Relaxed structures from a DFT study of PF3 adsorbed on Al/Rh-terminated RhAl(110) precovered with 7.9 P per nm²

They can include metastable forms and reference structures, such as a clean host or a free molecule. Learned potentials proposed many of the starting structures, and made any amorphous part.

A slab (Al32F3P9Rh32), relaxed in rev-vdW-DF2 with the first 32 atoms held:
76
Lattice="10.3569 0 0 -3.4523 9.7646 0 0 0 25" pbc="T T F"
Rh 0.863 1.221 6
Al 3.452 1.221 6
Rh 6.042 1.221 6
Al 8.631 1.221 6
Al 0 3.662 6
Rh 2.589 3.662 6
Al 5.178 3.662 6
Rh 7.768 3.662 6
Rh -0.863 6.103 6
Al 1.726 6.103 6
Rh 4.315 6.103 6
Al 6.905 6.103 6
Al -1.726 8.544 6
Rh 0.863 8.544 6
Al 3.452 8.544 6
Rh 6.042 8.544 6
Al 0 0 8.114
Rh 2.589 0 8.114
Al 5.178 0 8.114
Rh 7.768 0 8.114
Rh -0.863 2.441 8.114
Al 1.726 2.441 8.114
Rh 4.315 2.441 8.114
Al 6.905 2.441 8.114
Al -1.726 4.882 8.114
Rh 0.863 4.882 8.114
Al 3.452 4.882 8.114
Rh 6.042 4.882 8.114
Rh -2.589 7.324 8.114
Al 0 7.324 8.114
Rh 2.589 7.324 8.114
Al 5.179 7.324 8.114
Rh 0.865 1.22 10.182
Rh 6.039 1.221 10.225
Al 8.619 1.224 10.236
Al -0.008 3.665 10.248
Rh 2.591 3.66 10.181
Al 5.189 3.658 10.24
Rh 7.769 3.664 10.227
Rh -0.864 6.101 10.226
Al 1.72 6.113 10.234
Rh 4.32 6.108 10.182
Al -1.719 8.534 10.24
Rh 0.862 8.546 10.225
Rh 6.039 8.539 10.184
Al 3.439 8.554 10.249
Al 3.458 1.216 10.255
Al 6.919 6.093 10.251
Al 0.009 0.015 12.243
Al 3.444 4.87 12.241
Rh 7.773 0.054 12.345
Al 1.728 2.439 12.319
Rh 4.335 2.427 12.334
Rh 9.476 2.451 12.32
Rh 6.032 4.832 12.348
Rh 0.851 4.894 12.312
Rh -2.546 7.346 12.347
Rh 2.542 7.298 12.345
Al 5.176 7.325 12.261
Rh -0.845 9.748 12.333
Al 5.176 -0.001 12.448
Al 6.906 2.444 12.439
Al -0.001 7.32 12.445
Al -1.72 4.88 12.482
P 8.939 0.003 14.384
P 4.848 4.883 14.383
P 2.976 6.213 14.387
P 7.357 8.443 14.381
P 1.789 0.483 14.541
P -0.144 1.856 14.527
P 3.589 3.024 14.543
P 1.654 4.391 14.513
P -1.262 5.137 15.862
F -0.526 6.558 15.951
F 7.697 5.6 16.48
F -0.668 4.508 17.196

A slab (Al32F3P9Rh32), relaxed in rev-vdW-DF2 with the first 32 atoms held:
76
Lattice="10.3569 0 0 -3.4523 9.7646 0 0 0 25" pbc="T T F"
Rh 0.863 1.221 6
Al 3.452 1.221 6
Rh 6.042 1.221 6
Al 8.631 1.221 6
Al 0 3.662 6
Rh 2.589 3.662 6
Al 5.178 3.662 6
Rh 7.768 3.662 6
Rh -0.863 6.103 6
Al 1.726 6.103 6
Rh 4.315 6.103 6
Al 6.905 6.103 6
Al -1.726 8.544 6
Rh 0.863 8.544 6
Al 3.452 8.544 6
Rh 6.042 8.544 6
Al 0 0 8.114
Rh 2.589 0 8.114
Al 5.178 0 8.114
Rh 7.768 0 8.114
Rh -0.863 2.441 8.114
Al 1.726 2.441 8.114
Rh 4.315 2.441 8.114
Al 6.905 2.441 8.114
Al -1.726 4.882 8.114
Rh 0.863 4.882 8.114
Al 3.452 4.882 8.114
Rh 6.042 4.882 8.114
Rh -2.589 7.324 8.114
Al 0 7.324 8.114
Rh 2.589 7.324 8.114
Al 5.179 7.324 8.114
Rh 0.866 1.226 10.183
Al 3.466 1.211 10.249
Rh 6.042 1.218 10.225
Al 8.624 1.23 10.241
Rh 2.584 3.657 10.182
Al 5.184 3.651 10.233
Rh 7.769 3.664 10.226
Rh -0.865 6.101 10.227
Al 1.715 6.107 10.241
Rh 4.313 6.105 10.181
Al 6.912 6.099 10.248
Al -1.715 8.541 10.236
Rh 0.866 8.544 10.226
Rh 6.04 8.545 10.182
Al -0.015 3.672 10.251
Al 3.446 8.549 10.255
Al 3.46 4.894 12.242
Al 6.897 9.75 12.243
Rh 7.749 0.017 12.334
Al 1.729 2.44 12.261
Rh 9.451 2.418 12.348
Rh 4.363 2.468 12.344
Rh 0.873 4.933 12.348
Rh 6.053 4.87 12.311
Rh -2.571 7.312 12.32
Rh 2.57 7.338 12.334
Al 5.178 7.326 12.319
Rh -0.869 9.711 12.344
Al 5.18 0.002 12.448
Al 6.906 2.445 12.444
Al -0.001 7.32 12.44
Al 8.624 4.884 12.484
P -0.453 1.321 14.381
P 3.93 3.549 14.389
P 2.056 4.878 14.384
P -2.034 9.761 14.384
P 5.252 5.37 14.513
P 3.316 6.737 14.542
P 7.049 7.907 14.526
P 5.116 9.281 14.541
P 8.163 4.627 15.853
F 7.428 3.206 15.956
F -0.789 4.167 16.459
F 7.584 5.263 17.19

A slab (Al32F3P9Rh32), relaxed in rev-vdW-DF2 with the first 32 atoms held:
76
Lattice="10.3569 0 0 -3.4523 9.7646 0 0 0 25" pbc="T T F"
Rh 0.863 1.221 6
Al 3.452 1.221 6
Rh 6.042 1.221 6
Al 8.631 1.221 6
Al 0 3.662 6
Rh 2.589 3.662 6
Al 5.178 3.662 6
Rh 7.768 3.662 6
Rh -0.863 6.103 6
Al 1.726 6.103 6
Rh 4.315 6.103 6
Al 6.905 6.103 6
Al -1.726 8.544 6
Rh 0.863 8.544 6
Al 3.452 8.544 6
Rh 6.042 8.544 6
Al 0 0 8.114
Rh 2.589 0 8.114
Al 5.178 0 8.114
Rh 7.768 0 8.114
Rh -0.863 2.441 8.114
Al 1.726 2.441 8.114
Rh 4.315 2.441 8.114
Al 6.905 2.441 8.114
Al -1.726 4.882 8.114
Rh 0.863 4.882 8.114
Al 3.452 4.882 8.114
Rh 6.042 4.882 8.114
Rh -2.589 7.324 8.114
Al 0 7.324 8.114
Rh 2.589 7.324 8.114
Al 5.179 7.324 8.114
Rh 0.863 1.221 10.184
Al 3.466 1.212 10.249
Rh 6.042 1.218 10.226
Al 8.625 1.228 10.239
Al -0.012 3.672 10.25
Rh 2.582 3.651 10.181
Al 5.188 3.652 10.238
Rh 7.767 3.663 10.225
Rh -0.865 6.102 10.226
Al 1.714 6.109 10.239
Rh 4.317 6.107 10.177
Al -1.717 8.543 10.236
Rh 0.865 8.543 10.225
Rh 6.04 8.545 10.189
Al 6.911 6.099 10.252
Al 3.446 8.55 10.256
Al 3.465 4.896 12.195
Rh 7.756 0.029 12.33
Al 1.725 2.436 12.265
Rh 9.455 2.424 12.338
Rh 6.067 4.879 12.333
Rh -2.565 7.327 12.318
Rh 2.574 7.346 12.337
Al 5.173 7.321 12.325
Rh -0.866 9.72 12.339
Al 6.897 9.757 12.281
Al 5.181 0.003 12.448
Al 6.909 2.449 12.442
Rh 4.367 2.47 12.35
Rh 0.875 4.94 12.351
Al -1.724 4.888 12.452
Al 0.001 7.328 12.45
P 4.001 3.665 14.34
P 2.135 4.975 14.336
P 1.498 0.099 14.424
P -0.39 1.436 14.42
P 7.111 8.015 14.505
P 5.186 9.39 14.523
P 5.324 5.48 14.554
P 3.381 6.838 14.557
F -1.547 5.169 15.838
P -0.911 6.594 16.184
F 0.349 6.055 17.007
F -1.818 6.941 17.442

A slab (Al32F3P9Rh32), relaxed in rev-vdW-DF2 with the first 32 atoms held:
76
Lattice="10.3569 0 0 -3.4523 9.7646 0 0 0 25" pbc="T T F"
Rh 0.863 1.221 6
Al 3.452 1.221 6
Rh 6.042 1.221 6
Al 8.631 1.221 6
Al 0 3.662 6
Rh 2.589 3.662 6
Al 5.178 3.662 6
Rh 7.768 3.662 6
Rh -0.863 6.103 6
Al 1.726 6.103 6
Rh 4.315 6.103 6
Al 6.905 6.103 6
Al -1.726 8.544 6
Rh 0.863 8.544 6
Al 3.452 8.544 6
Rh 6.042 8.544 6
Al 0 0 8.114
Rh 2.589 0 8.114
Al 5.178 0 8.114
Rh 7.768 0 8.114
Rh -0.863 2.441 8.114
Al 1.726 2.441 8.114
Rh 4.315 2.441 8.114
Al 6.905 2.441 8.114
Al -1.726 4.882 8.114
Rh 0.863 4.882 8.114
Al 3.452 4.882 8.114
Rh 6.042 4.882 8.114
Rh -2.589 7.324 8.114
Al 0 7.324 8.114
Rh 2.589 7.324 8.114
Al 5.179 7.324 8.114
Rh 0.864 1.224 10.178
Rh 6.04 1.22 10.225
Al 8.619 1.227 10.239
Rh 2.588 3.663 10.188
Al 5.188 3.66 10.236
Rh 7.769 3.661 10.225
Rh -0.863 6.101 10.226
Al 1.72 6.11 10.239
Rh 4.316 6.104 10.184
Al 6.918 6.094 10.249
Al -1.717 8.535 10.238
Rh 0.863 8.546 10.225
Rh 6.035 8.534 10.181
Al 3.44 8.554 10.249
Al 3.458 1.216 10.251
Al -0.006 3.667 10.255
Al 0.013 0.014 12.203
Rh 7.779 0.056 12.349
Al 1.721 2.439 12.325
Rh 4.339 2.442 12.318
Rh 9.477 2.462 12.336
Rh 6.038 4.836 12.34
Rh 0.85 4.909 12.331
Al 3.444 4.873 12.277
Rh 2.549 7.305 12.339
Al 5.178 7.319 12.263
Rh -2.538 7.352 12.349
Rh -0.839 9.76 12.332
Al -1.725 4.885 12.447
Al 0.004 7.331 12.443
Al 5.179 0.005 12.451
Al 6.904 2.445 12.451
P 9.026 0.076 14.342
P -2.916 8.528 14.348
P 4.937 4.966 14.419
P 3.052 6.302 14.415
P 3.649 3.116 14.508
P 1.723 4.492 14.526
P 1.859 0.579 14.553
P -0.083 1.938 14.555
F 5.329 0.228 15.814
P 5.97 1.641 16.202
F 7.208 1.075 17.038
F 5.039 1.97 17.448

A slab (Al32F3P9Rh32), relaxed in rev-vdW-DF2 with the first 32 atoms held:
76
Lattice="10.3569 0 0 -3.4523 9.7646 0 0 0 25" pbc="T T F"
Rh 0.863 1.221 6
Al 3.452 1.221 6
Rh 6.042 1.221 6
Al 8.631 1.221 6
Al 0 3.662 6
Rh 2.589 3.662 6
Al 5.178 3.662 6
Rh 7.768 3.662 6
Rh -0.863 6.103 6
Al 1.726 6.103 6
Rh 4.315 6.103 6
Al 6.905 6.103 6
Al -1.726 8.544 6
Rh 0.863 8.544 6
Al 3.452 8.544 6
Rh 6.042 8.544 6
Al 0 0 8.114
Rh 2.589 0 8.114
Al 5.178 0 8.114
Rh 7.768 0 8.114
Rh -0.863 2.441 8.114
Al 1.726 2.441 8.114
Rh 4.315 2.441 8.114
Al 6.905 2.441 8.114
Al -1.726 4.882 8.114
Rh 0.863 4.882 8.114
Al 3.452 4.882 8.114
Rh 6.042 4.882 8.114
Rh -2.589 7.324 8.114
Al 0 7.324 8.114
Rh 2.589 7.324 8.114
Al 5.179 7.324 8.114
Rh 0.864 1.221 10.184
Al 3.466 1.212 10.249
Rh 6.041 1.219 10.226
Al 8.626 1.229 10.236
Al -0.013 3.671 10.249
Rh 2.582 3.652 10.181
Al 5.188 3.652 10.239
Rh 7.767 3.663 10.225
Rh -0.865 6.102 10.226
Al 1.714 6.109 10.238
Rh 4.318 6.105 10.178
Al -1.717 8.541 10.239
Rh 0.865 8.544 10.225
Rh 6.043 8.543 10.188
Al 6.912 6.099 10.256
Al 3.446 8.548 10.251
Al 3.461 4.9 12.201
Rh 7.761 0.022 12.317
Al 1.722 2.439 12.263
Rh 9.452 2.422 12.339
Rh 0.873 4.94 12.349
Rh 6.067 4.874 12.336
Rh -2.559 7.32 12.331
Rh 2.576 7.346 12.333
Al 5.178 7.318 12.325
Rh -0.867 9.721 12.339
Al 6.899 9.754 12.278
Rh 4.365 2.471 12.35
Al -1.724 4.884 12.448
Al 0.006 7.33 12.442
Al 5.183 0.004 12.451
Al 6.908 2.442 12.452
P 3.97 3.658 14.34
P 2.111 4.981 14.345
P 1.475 0.099 14.416
P -0.413 1.433 14.421
P 7.116 8.008 14.525
P 5.177 9.366 14.507
P 5.309 5.455 14.555
P 3.38 6.833 14.553
F 5.387 0.278 15.862
P 6.527 1.351 16.185
F 5.614 2.371 17.007
F 7.167 0.62 17.444
